Calculated properties

Task: estimate the GGA-PBEsol result for a bismuth-for-germanium substitution (site 5 of 5) in SiGe5N8 in Pm (1/10 substitution).
Answer: lattice parameter a 8.063 Å, cell parameter along the b axis 3.103 Å, c 8.112 Å, mean distance between the dopant and its 4 nearest neighbours 2.136 Å and relative change in volume per atom 4.759 %

Q: What does GGA-PBEsol give for Sn2Si3C4Ge in Cm?
A: The lattice parameter a is 5.897 Å, the cell parameter along the b axis is 3.404 Å and the c is 14.49 Å.

Q: What does GGA-PBEsol give for Pt substituting for Ag in Ag in Fm-3m (1 in 27)?
A: The lattice parameter a is 4.045 Å, the mean distance between the dopant and its 12 nearest neighbours is 2.848 Å and the relative change in volume per atom is -0.603 %.

Task: estimate the PBE+D3(BJ) result for InGa3Se4 in P3m1.
Answer: lattice parameter a 3.833 Å and c 16.07 Å

Task: estimate the GGA-PBEsol result for a sheet of ZrSeS.
Answer: lattice parameter a 3.686 Å, average nearest-neighbor distance 2.588 Å, vertical distance between the top and bottom atoms 3.021 Å and mean S–neighbor distance (3 nearest neighbors) 2.541 Å

Q: What does GGA-PBEsol give for CuAl3 in C2/m?
A: The lattice parameter a is 4.873 Å, the cell parameter along the b axis is 2.807 Å and the c is 8.814 Å.

Q: What does GGA-PBEsol give for Ta3Nb5N8 in P3m1?
A: The lattice parameter a is 2.931 Å and the c is 22.91 Å.

Task: estimate the r²SCAN result for P substituting for S (site 2 of 5) in MgZn4S5 in R3m (6.67% P).
Answer: lattice parameter a 3.856 Å, c 47.62 Å, mean distance between the dopant and its 4 nearest neighbours 2.445 Å and relative change in volume per atom 0.603 %